With r²SCAN+rVV10, we obtain for SiMe3Cl adsorbed on amorphous Si3N4 with 4.3 NH2 and 4.3 NH per nm² (coverage 0.86 per nm², intact) (remark: one small patch, and a learned potential made the glass; the surface is metastable, as it has a lower form) a shortest nonbonded distance from adsorbate Cl to surface H of 2.73 Å and a largest change in Si-Cl bond length on adsorption of 0.020 Å.
Calculations on SiH2Cl2 adsorbed on hydroxylated rutile SnO2(110), with 4.7 terminal OH and 4.7 bridging OH per nm² (molecular adsorbate, areal density 0.78 nm⁻²) with r²SCAN+rVV10 yield a shortest nonbonded distance from adsorbate Cl to surface H of 2.75 Å, a largest change in Si-Cl bond length on adsorption of 0.006 Å and a largest change in Si-H bond length on adsorption of -0.005 Å.
With r²SCAN+rVV10, we obtain for the SiCl4 adsorbate on a (111) diamond face whose top carbon atoms each carry one hydrogen atom (molecular adsorbate, areal density 1.14 nm⁻²) a shortest nonbonded distance from adsorbate Cl to surface H of 2.91 Å and a largest change in Si-Cl bond length on adsorption of 0.001 Å.